| crystal | system | method | density of states within about 0.2 eV of the Fermi energy [states/eV per atom] |
|---|---|---|---|
| tantalum disulfide (TaS2) | 2D sheet, bilayer, parallel stacking, S over Ta | rSCAN | 0.716 |